Computed values

crystal	system	theory	remark	relative energy E_rel (bulk P42/mnm rutile = 0) [meV per cation]	bulk energy of the corresponding polymorph with respect to rutile (P42/mnm) [meV per cation]
a free-standing (110) film of 13 cation layers cut from anatase (I41/amd) TiO2	bare	r²SCAN on r²SCAN+rVV10 geometries	not checked against measurements; these methods wrongly put other TiO2 phases below rutile	283.9	-42.5